According to DFT-r2SCAN, the La-Cu-Au-In compound LaCuAu4In2 (space group R-3m) has a closest Au–In contact distance of 2.76 angstrom, a closest Cu–Au contact distance of 2.77 angstrom and a closest La–Au contact distance of 3.18 angstrom.